Computed values

HSE06 hybrid DFT predicts that La2Y4Au4ZnAgIn6 in Imm2 has an average DOS within approximately ±0.4 eV of the Fermi level of 0.359 states/eV per atom. PET-MAD-S 1.6 (machine-learned potential) predicts that Hf$_{4}$N$_{3}$ in C2/m, no. 12 has a mean atomic volume of 13 Å3/atom. PET-OMat-S (machine-learned potential) gives CuFeBi in P4/nmm (+0.8% uniaxial strain along [001]) a mean atomic volume of 18 Å3/atom. r2SCAN+D3(BJ) gives ordered ZrTaTe$_{0.25}$Se$_{0.75}$ in I4mm, no. 107 an average DOS within approximately ±0.4 eV of the Fermi level of 0.568 states/eV per atom, a Hill shear modulus of 51.40 GPa, a Young's modulus (Voigt–Reuss–Hill average) of 125.7 GPa, an elastic stiffness constant C$_{11}$ of 270.6 GPa, an elastic stiffness constant C$_{13}$ of 36.80 GPa and an elastic stiffness constant C$_{33}$ of 67.53 GPa.